crystal	system	method	remark	infrared intensity (per cell, field normal to the surface) [km/mol]
α-cristobalite SiO2(101) with 4.9 single silanols per nm²	band of the Si-O stretch of OH bonded to Si (mixed with the bend of OH bonded to Si; motion of the slab's own bonds; 9 modes per cell) at the reacting site before the step O-SiMe3* + AlCl3 → O-AlCl2* + SiMe3Cl (earlier: SiMe3(NMe2) binds at O-H and loses NMe2 as HNMe2), 1.6 nm² cell	r2SCAN+rVV10	not checked against measurements	700